cubic Cs2LiLaF6 (space group Fm-3m) was studied in r2SCAN0, where its V/N equals 17.9 Å³ per atom.

Within r2SCAN meta-GGA, orthorhombic W2Ir3B5 (space group Imm2) is found to have a V/N of 10.6 Å³ per atom.

Within r2SCAN+rVV10, monoclinic Cs4Sn3I2Br10 (space group Cm) (non-spin-polarized) is found to have a V/N of 38.0 Å³ per atom.

orthorhombic CsZr2Se6 (space group Immm) was studied in r2SCAN+rVV10, where its V/N equals 26.5 Å³ per atom.